Calculated properties

crystal & space group & case & measured & theory & bulk modulus B [GPa] \\
\hline
intermetallic LaLuNi$_4$Ga$_2$ & #187 & - & - & r2SCAN meta-GGA & 97 \\
C4H11NO2Se & Pmn21 & - & - & rVV10 & 14 \\
ordered Zr$_{0.5}$Ti$_{0.5}$FeIrIn & #115 & - & - & PET-OMat-S (machine-learned potential) & 159 \\
calcium tin telluride (Ca$_4$SnTe$_5$) & #139 & - & - & PET-MAD-S 1.6 (machine-learned potential) & 41 \\
tetragonal barium dioxide & #139 & - & bulk modulus = 105 GPa & GGA-PBEsol & 79 \\
Sr$_2$SBr$_2$ & #166 & - & - & r2SCAN+rVV10 & 21 \\
ordered SnS$_{0.25}$Se$_{0.5}$Te$_{0.25}$ & #123 & keeping the Pb$_4$SSe$_2$Te lattice & - & SG4 & 38 \\
vanadium digermanide & #180 & - & - & GGA-PBEsol & 150 \\
Si$_4$AsN$_3$O$_2$ & #9 & P1 configuration, 31% heteroatomic pairs & - & MACE-MPA-0 (machine-learned potential) & 102 \\
Ta4ReWTiMn & Pmm2 & - & - & PET-OMat-S (machine-learned potential) & 214 \\
niobium ruthenium germanide (Nb$_5$RuGe$_2$) & #115 & - & - & GGA-PBEsol & 206 \\
Ta3W2Mo4 & P-3m1 & - & - & MACE-MPA-0 (machine-learned potential) & 320 \\
Sc$_6$Bi$_2$SbS$_3$ & #12 & - & - & PET-OMat-S (machine-learned potential) & 75 \\
palladium monosilicide & #12 & keeping the NiSi lattice & - & PET-OMAD-S (machine-learned potential) & 436 \\
lanthanum rhodium gallium silicide (LaRhGa$_4$Si$_2$) & #123 & keeping the LaRhAl$_4$Si$_2$ lattice & - & r2SCAN meta-GGA & 103 \\
ordered PbS$_{0.25}$Se$_{0.75}$ & #65 & - & - & GGA-PBEsol & 56 \\